r2SCAN run on scandium manganese silicide ScMnSi (No. 189) finished: magnetic moment = 0.00 Bohr magnetons per atom
r2SCAN run on K2CdZnF6 (P4/mmm) finished: magnetic moment = 0.00 Bohr magnetons per atom
r2SCAN run on CaRh3Sn2 (P6/mmm) finished: magnetic moment = 0.00 Bohr magnetons per atom
HSE06 run on aluminum tin oxide Al2SnO5 (No. 58) finished: magnetic moment = 0.00 Bohr magnetons per atom
r2SCAN run on PdGa2 intermetallic (No. 225) finished: magnetic moment = 0.00 Bohr magnetons per atom
r2SCAN+rVV10 run on TeSe (P3121) finished: magnetic moment = 0.00 Bohr magnetons per atom
r2SCAN run on Ti4MoCo intermetallic (No. 38) (remark: the magnetic order is undecided) finished: magnetic moment = 0.00 Bohr magnetons per atom
r2SCAN run on silver mercury gallium sulfide AgHg2GaS4 (No. 121) finished: magnetic moment = 0.00 Bohr magnetons per atom
HSE06 run on La6WO12 (R-3) finished: magnetic moment = 0.00 Bohr magnetons per atom
r2SCAN run on B1 CZr finished: magnetic moment = 0.00 Bohr magnetons per atom
r2SCAN+U run on As4Ca3Fe3O16 (No. 14) finished: magnetic moment = 0.00 Bohr magnetons per atom
r2SCAN run on strontium silver selenide SrAg2Se2 (No. 164) finished: magnetic moment = 0.00 Bohr magnetons per atom
r2SCAN run on iridium indium boride Ir2InB2 (No. 139) finished: magnetic moment = 0.00 Bohr magnetons per atom
r2SCAN run on barium nickel germanide BaNiGe (No. 62) finished: magnetic moment = 0.00 Bohr magnetons per atom
r2SCANh run on cesium telluride CsTe4 (No. 14) finished: magnetic moment = 0.00 Bohr magnetons per atom
r2SCAN+rVV10 run on stibioclaudetite (AsO3Sb) finished: magnetic moment = 0.00 Bohr magnetons per atom